Computed values

In3CrO6 in Ia-3 was studied in HSE06, where its calculated bandgap energy equals 3.25 eV.

Within r2SCAN, Ca2LaTaO6 in Pc is found to have a calculated bandgap energy of 4.56 eV.